Calculated properties

GeO2 in C2/m, (001) surface, 6.0 Å film by HISS (remark: doubtful: it includes the strain energy of another functional's geometry) -> γ_surf 0.66 J/m2